Computed values

| Crystal | Case | Method | Remark | Transition-state energy for polarization switching, relative to the initial polar state [meV per formula unit] |
|---|---|---|---|---|
| wurtzite GaN with Sr on 8.33% of the cation sites and Si on 8.33% of the cation sites | stress-free, one quasi-random Ga40Sr4Si4N48 cell, lowest unconstrained path found for polarization reversal in 48 formula units | GGA-PBEsol | not checked against measurements | 85.8 |